DFT results

crystal & case & functional & remark & result \\
\hline
β-Si3N4(10-10) with 4.5 NH2 and 4.5 NH per nm² & etch step (*N)3Si(NH2) + HF(g) + NH3(g) → (*N)3SiF + NH3(g) + NH3(g) (HF replacing NH2, with NH3 as the proton's relay), 1.32 nm² cell & transition-state theory on HSE06-D3(BJ)//r²SCAN+rVV10 with a CCSD(T) cluster correction & r2SCAN+rVV10 missed its lab check on barriers & log10 of the rate constant of crossing the barrier in s⁻¹ (from an intermediate, 25 °C) 0.6; log10 of the rate constant of crossing the barrier in s⁻¹ (from an intermediate, 250 °C) 6.5; log10 of the rate constant of crossing the barrier in s⁻¹ (from an intermediate, 600 °C) 9.7 \\
non-crystalline InGaZnO₄ with 6.9 surface OH per nm² & reaction O-H* + SiH3(NiPr2) → O-SiH3* + HNiPr2 (first ligand exchange), 1.16 nm² supercell & transition-state theory on r²SCAN+rVV10 & this method missed its lab check on barriers; a higher saddle may lie on the way; one patch of a glass that a learned potential made & log10 k_ads→TS (k in s⁻¹) at 100 °C 4.8; log10 k_ads→TS (k in s⁻¹) at 200 °C 6.4; log10 k_ads→TS (k in s⁻¹) at 300 °C 7.4; log10 k_ads→TS (k in s⁻¹) at 400 °C 8.1 \\
Si(111), with one H on each top Si atom & etch step (*Si)SiHF2 → *SiH + SiF2(g) (SiF2 leaving), 1.15 nm² cell & transition-state theory on HSE06-D3(BJ)//r²SCAN+rVV10 & r2SCAN+rVV10 missed its lab check on barriers & log10 k for crossing the barrier at 25 °C (k in s⁻¹) -25.2; log10 k for crossing the barrier at 250 °C (k in s⁻¹) -8.8; log10 k for crossing the barrier at 600 °C (k in s⁻¹) -0.1 \\
bare wurtzite ZnO(10-10) & ligand transfer O* + NbCl5 → O-NbCl4* + Cl*, which hands Cl to a top Zn atom (originally bonded to 3 O), 1.34 nm² cell & transition-state theory on rev-vdW-DF2//r²SCAN+rVV10 & not checked against measurements; a higher saddle may lie on the way & log10 k_ads→TS (s⁻¹) at 150 °C, adsorbed state as reactant 10.5; log10 k_ads→TS (s⁻¹) at 250 °C, adsorbed state as reactant 11.0; log10 k_ads→TS (s⁻¹) at 350 °C, adsorbed state as reactant 11.3 \\
Ti(0001) with 0.8 F/nm² on the terrace & etch step *TiF + *F → TiF2(g) (the Ti is an adatom, and takes F from the terrace), 1.19 nm² supercell & transition-state theory on RPBE//r²SCAN+rVV10 & not checked against measurements; a higher saddle may lie on the way; its electronic state is in doubt; r2SCAN+rVV10's magnetism here may be an artefact; the products lie above the transition state & log10 k for crossing the barrier at 25 °C (k in s⁻¹) 2.9; log10 k for crossing the barrier at 250 °C (k in s⁻¹) 7.3; log10 k for crossing the barrier at 600 °C (k in s⁻¹) 9.6 \\
α-cristobalite SiO2(101) with 4.9 single silanols per nm² & etch step (*O)3SiBr + HF(g) + H2O(g) → (*O)2SiBrF + *OH + H2O(g) (HF breaking the Si-O back bond, with H2O as the proton's relay), 1.63 nm² cell & transition-state theory on r²SCAN+rVV10 & this method missed its lab check on barriers; the products lie above the transition state & log10 of the elementary-step rate constant in s⁻¹ from the adsorbed state at T = 25 °C -11.8; log10 of the elementary-step rate constant in s⁻¹ from the adsorbed state at T = 250 °C -1.5; log10 of the elementary-step rate constant in s⁻¹ from the adsorbed state at T = 600 °C 3.9 \\
otherwise H-covered Si(110) & reaction SiH2Cl2(g) → SiHCl2* + H* (dissociative adsorption; SiHCl2 goes to the Ge atom and H to the Si atom) at two bonded surface atoms (bare Si and bare Ge), 1.25 nm² cell & transition-state theory on HSE06-D3(BJ)//r²SCAN+rVV10 with a ωB97M-V cluster correction & r2SCAN+rVV10 missed its lab check on barriers & log10 k_ads→TS (k in s⁻¹) at 800 °C 9.2; log10 k_ads→TS (k in s⁻¹) at 1000 °C 9.6 \\
clean Ge(001)-2×1 & reaction P (second layer) + Ge (top layer) → P (top layer) + Ge (second layer) (direct exchange between the top two layers; the two bonded atoms swap places directly, with no adatom or vacancy to help), 2.56 nm² cell & transition-state theory on RPBE//r²SCAN+rVV10 & not checked against measurements; its electronic state is in doubt & log10 k (s⁻¹) for barrier crossing starting from an intermediate, 300 °C 2.1; log10 k (s⁻¹) for barrier crossing starting from an intermediate, 400 °C 3.8; log10 k (s⁻¹) for barrier crossing starting from an intermediate, 500 °C 5.0 \\
otherwise clean (2×1)-Si(001) with a lone C atom right below the active site & reaction SiH2Cl* → SiH2* + Cl* (decomposition of an adsorbed fragment; the group's Cl moves to a surface Si atom that is two bonds from its site, and its Si atom bonds to a surface Si atom that is two bonds from its site) at the two atoms of one dimer (Si-SiH2Cl and Si-Cl), 2.36 nm² supercell & transition-state theory on r²SCAN+rVV10 & this method missed its lab check on barriers; a state with two lone dangling bonds may have a lower, spin-polarized form; other bonds change too & log10 k (k in s⁻¹) at 400 °C 6.4; log10 k (k in s⁻¹) at 600 °C 8.0; log10 k (k in s⁻¹) at 800 °C 8.9; log10 k (k in s⁻¹) at 1000 °C 9.6 \\
H-terminated Ge(001)-(2×1) & reaction H* + H* → H2(g) (recombinative desorption) with one atom from each of two neighbouring top atoms that aren't dimerised (GeH-H and GeH-H), 2.56 nm² supercell & transition-state theory on RPBE//r²SCAN+rVV10 & r2SCAN+rVV10 missed its lab check on barriers; a lower path may exist & log10 k (k in s⁻¹) at 300 °C -0.4; log10 k (k in s⁻¹) at 400 °C 2.0; log10 k (k in s⁻¹) at 500 °C 3.7 \\
Co(0001) with 4.8 Br/nm² on the terrace & etch step *CoBr + *Br → CoBr2(g) (the Co is an adatom, and takes Br from the terrace), 0.84 nm² supercell & transition-state theory on RPBE//r²SCAN+rVV10 & not checked against measurements; the products lie above the transition state & log10 k for crossing the barrier at 25 °C (k in s⁻¹) 11.4; log10 k for crossing the barrier at 250 °C (k in s⁻¹) 11.8; log10 k for crossing the barrier at 600 °C (k in s⁻¹) 12.0 \\
H-passivated GaN(0001) & reaction H* + H* → H2(g) (recombinative desorption) at two neighbouring top atoms (Al-H and Ga-H), 0.75 ML H coverage, 1.05 nm² surface cell & transition-state theory on r²SCAN+rVV10 & this method missed its lab check on barriers; the products lie above the transition state & log10 k (k in s⁻¹) at 700 °C 3.2; log10 k (k in s⁻¹) at 900 °C 5.0; log10 k (k in s⁻¹) at 1100 °C 6.3 \\
otherwise H-covered Si0.75Ge0.25(001)-2×1, strained to the lattice of Si (−1.0%) & reaction Si2H6(g) → SiH3* + SiH3* (dissociative adsorption; SiH3 goes to the Si atom and SiH3 to the Ge atom) at the two atoms of one dimer (bare Si and bare Ge), 2.36 nm² cell & transition-state theory on ωB97M-V//r²SCAN+rVV10 & r2SCAN+rVV10 missed its lab check on barriers; one random arrangement of the alloy & log10 k_ads→TS (k in s⁻¹) at 800 °C 8.8; log10 k_ads→TS (k in s⁻¹) at 1000 °C 9.4 \\
clean (10-10) surface of GaN & reaction B(C2H5)3(g) → B(C2H5)2* + C2H5* (dissociative adsorption; B(C2H5)2 goes to the N atom and C2H5 to the Ga atom) at two top atoms that surface each other across a trough (bare Ga and bare N), 1.32 nm² supercell & transition-state theory on rev-vdW-DF2//r²SCAN+rVV10 & r2SCAN+rVV10 missed its lab check on barriers & log10 k_ads→TS (k in s⁻¹) at 700 °C 10.2; log10 k_ads→TS (k in s⁻¹) at 900 °C 10.7; log10 k_ads→TS (k in s⁻¹) at 1100 °C 11.1 \\
NiAl(110) surface carrying 1.1 F atoms per nm² on its terrace & etch step *NiF + *F → NiF2(g) (the Ni is an adatom, and takes F from the terrace), 0.92 nm² supercell & transition-state theory on rev-vdW-DF2//r²SCAN+rVV10 & not checked against measurements; its electronic state is in doubt; the products lie above the transition state; the saddle may be that of another motion & log10 k for crossing the barrier at 25 °C (k in s⁻¹) 9.1; log10 k for crossing the barrier at 250 °C (k in s⁻¹) 10.5; log10 k for crossing the barrier at 600 °C (k in s⁻¹) 11.3 \\
H-passivated In₀.₂₅Ga₀.₇₅N(000-1) & reaction Mg(C5H5)2(g) + H* → MgC5H5* + C5H6(g) (exchange with a surface group; the molecule's C atom bonds to the surface group's H atom, and the rest of the molecule stays on the surface) at a surface N atom, 0.75 ML H coverage, 1.11 nm² surface cell & transition-state theory on HSE06-D3(BJ)//r²SCAN+rVV10 & not checked against measurements; a higher saddle may lie on the way; a lower path may exist; one random arrangement of the alloy & log10 k_ads→TS (k in s⁻¹) at 700 °C 0.4; log10 k_ads→TS (k in s⁻¹) at 900 °C 2.6; log10 k_ads→TS (k in s⁻¹) at 1100 °C 4.2 \\
hydroxyl-terminated α-Al₂O₃(0001), 15.3 bridging OH per nm² & reaction O-H* + O-GaEt2* → (O)2GaEt* + C2H6 (later ligand exchange; following O-H* + GaEt3 → O-GaEt2* + C2H6; the grafted Ga is bonded to one O and one OH of the surface), 1.37 nm² supercell & transition-state theory on RPBE//r²SCAN+rVV10 & r2SCAN+rVV10 missed its lab check on barriers & log10 k (k in s⁻¹) at 100 °C 0.4; log10 k (k in s⁻¹) at 200 °C 3.0; log10 k (k in s⁻¹) at 300 °C 4.7; log10 k (k in s⁻¹) at 400 °C 5.9 \\
otherwise clean Si(001)-2×1, with one Sn atom just under the site & reaction H* + H* → H2(g) (recombinative desorption) at neighbouring atoms of two dimers in one row (Si-H and Si-H), 2.36 nm² cell & transition-state theory on RPBE//r²SCAN+rVV10 & r2SCAN+rVV10 missed its lab check on barriers & log10 k (k in s⁻¹) at 400 °C 1.7; log10 k (k in s⁻¹) at 600 °C 4.4; log10 k (k in s⁻¹) at 800 °C 6.1; log10 k (k in s⁻¹) at 1000 °C 7.3 \\
clean (110) surface of GaAs & reaction Te (adatom) + As (top layer) → Te (top layer) + As (adatom) (an adatom's exchange into the top layer), 1.35 nm² supercell & transition-state theory on HSE06-D3(BJ)//r²SCAN+rVV10 & not checked against measurements; a spin crossing wasn't calculated; its electronic state is in doubt & log10 k (k in s⁻¹) at 400 °C 5.6; log10 k (k in s⁻¹) at 550 °C 6.9; log10 k (k in s⁻¹) at 700 °C 7.8 \\
TiN(111), with a full layer of NH in the places of the next N & reaction N-H* + HfCl4 → N-HfCl3* + HCl (first ligand exchange), 0.93 nm² supercell & transition-state theory on rev-vdW-DF2//r²SCAN+rVV10 & r2SCAN+rVV10 missed its lab check on barriers & log10 k_ads→TS (k in s⁻¹) at 100 °C 9.8; log10 k_ads→TS (k in s⁻¹) at 200 °C 10.5; log10 k_ads→TS (k in s⁻¹) at 300 °C 11.0; log10 k_ads→TS (k in s⁻¹) at 400 °C 11.3 \\
clean Cu(111) & reaction MoCl3* → MoCl2* + Cl* (further dissociation; following MoCl5 → MoCl4* + Cl* and then MoCl4* → MoCl3* + Cl*; the grafted Mo is bonded to four Cu of the surface), 0.88 nm² supercell & transition-state theory on RPBE//r²SCAN+rVV10 & not checked against measurements & log10 k (k in s⁻¹) at 100 °C 6.8; log10 k (k in s⁻¹) at 200 °C 7.9; log10 k (k in s⁻¹) at 300 °C 8.6; log10 k (k in s⁻¹) at 400 °C 9.1 \\
RuAl(110) surface carrying 1.0 F atoms per nm² on its terrace & etch step *AlF2 + *F → AlF3(g) (the Al is an adatom, and takes F from the terrace), 1.00 nm² supercell & transition-state theory on RPBE//r²SCAN+rVV10 & not checked against measurements; its electronic state is in doubt; r2SCAN+rVV10's magnetism here may be an artefact; the products lie above the transition state & log10 k for crossing the barrier at 25 °C (k in s⁻¹) 10.0; log10 k for crossing the barrier at 250 °C (k in s⁻¹) 11.2; log10 k for crossing the barrier at 600 °C (k in s⁻¹) 11.9 \\
clean Ru(0001) & reaction NMe2* → MeN=CH2* + H* (ligand's decomposition on a metal; following HNMe2 → NMe2* + H), 1.01 nm² supercell & transition-state theory on r²SCAN+rVV10 & - & log10 k (k in s⁻¹) at 100 °C 8.4; log10 k (k in s⁻¹) at 200 °C 9.4; log10 k (k in s⁻¹) at 300 °C 10.0; log10 k (k in s⁻¹) at 400 °C 10.5 \\
Ir(111) with 1.0 F/nm² on the terrace & etch step *Ir + *F → IrF(g) (the Ir is an adatom, and takes F from the terrace), 1.02 nm² supercell & transition-state theory on RPBE//r²SCAN+rVV10 & not checked against measurements; another form of the site takes a further ligand with no barrier; its electronic state is in doubt; the products lie above the transition state; the saddle may be that of another motion & log10 k for crossing the barrier at 25 °C (k in s⁻¹) 6.4; log10 k for crossing the barrier at 250 °C (k in s⁻¹) 9.0; log10 k for crossing the barrier at 600 °C (k in s⁻¹) 10.4 \\